Calculations on BeHgSn2As4 (space group I-42m) with LMBJ yield a hole effective mass (harmonic mean over directions) of 0.098 m_0.
With rev-vdW-DF2, we obtain for CdSSe2Zn2 (space group Cm) a hole effective mass (harmonic mean over directions) of 0.218 m_0.
With TASK, we obtain for Al4PAsSb2 (space group I-42m) a hole effective mass (harmonic mean over directions) of 0.276 m_0.
With DFT (LDA), we obtain for Cd2Mg3Te6Zn (space group P1) a hole effective mass (harmonic mean over directions) of 0.253 m_0.
Calculations on InNbPt (space group F-43m) with DFT-r2SCAN yield a hole effective mass (harmonic mean over directions) of 0.216 m_0.
With DFT (LDA), we obtain for AgB2KO4 (space group Cm) (remark: doubtful) a hole effective mass (harmonic mean over directions) of 3.068 m_0.
Calculations on N2SiZn (space group R-3m) (+1.6% uniaxial strain along [0001]) with PBEsol+D3(BJ) yield a hole effective mass (harmonic mean over directions) of 0.647 m_0.
Calculations on CdLiNaSnTe4 (space group I-4) with rVV10 yield a hole effective mass (harmonic mean over directions) of 0.350 m_0.
With MVS, we obtain for LaPdSb (space group F-43m) a hole effective mass (harmonic mean over directions) of 0.181 m_0.
Calculations on Al4As4CdSe (space group R3m) with DFT-PBEsol yield a hole effective mass (harmonic mean over directions) of 0.255 m_0, a G_VRH of 33.24 GPa, a polycrystalline Young's modulus (Hill) of 85.72 GPa, an elastic tensor component C11 of 117.9 GPa and an elastic tensor component C12 of 43.96 GPa.
With SOGGA, we obtain for Ba4Tl3InBi2As2 (space group Cm) a hole effective mass (harmonic mean over directions) of 0.491 m_0.
Calculations on PbSi5Sn2 (space group Cm) with TASK yield a hole effective mass (harmonic mean over directions) of 0.110 m_0.
Calculations on Ba2O4Sn (space group Pbam) with DFT-r2SCAN yield a hole effective mass (harmonic mean over directions) of 1.793 m_0.
Calculations on InSSbTe2 (space group C2/m) with rVV10 (remark: doubtful: the gap is so narrow that the bands may be inverted) yield a hole effective mass (harmonic mean over directions) of 0.645 m_0.
Calculations on ordered In0.5Al0.5As0.25Sb0.75 (space group Pmm2) with TM yield a hole effective mass (harmonic mean over directions) of 0.128 m_0.
Calculations on Cu2O4SiZn (space group C2/m) with DFT-PBEsol yield a hole effective mass (harmonic mean over directions) of 2.028 m_0, a G_VRH of 61.80 GPa, a polycrystalline Young's modulus (Hill) of 164.4 GPa, a ν_VRH of 0.331 and a polycrystalline P-wave velocity of 6.534 km/s.
With MS1, we obtain for BaPtSO6 (space group P312) a hole effective mass (harmonic mean over directions) of 3.153 m_0.
With DFT-PBEsol, we obtain for Ge2PbTe3 (space group Cm) (remark: doubtful) a hole effective mass (harmonic mean over directions) of 0.104 m_0.
Calculations on Hf4N4OS (space group Cmmm) with DFT-HSE06 (remark: doubtful) yield a hole effective mass (harmonic mean over directions) of 0.593 m_0.
With DFT-PBEsol, we obtain for GeLi2RaSe4 (space group I-42m) a hole effective mass (harmonic mean over directions) of 0.750 m_0, a G_VRH of 16.96 GPa, a polycrystalline Young's modulus (Hill) of 43.93 GPa, an elastic tensor component C11 of 61.45 GPa and an elastic tensor component C12 of 30.96 GPa.
Calculations on BrHNa2O (space group P2_1/m) with OFR2 (remark: doubtful) yield a hole effective mass (harmonic mean over directions) of 1.088 m_0.
Calculations on Ag2BeS4Ti (space group I-42m) with MS1 yield a hole effective mass (harmonic mean over directions) of 3.530 m_0.
Calculations on S3Se2TeZn6 (space group R3m) with DFT-r2SCAN yield a hole effective mass (harmonic mean over directions) of 0.330 m_0.
With DFT-HSE06, we obtain for NaMgCuSe2 (space group P2/c) (remark: doubtful) a hole effective mass (harmonic mean over directions) of 0.844 m_0.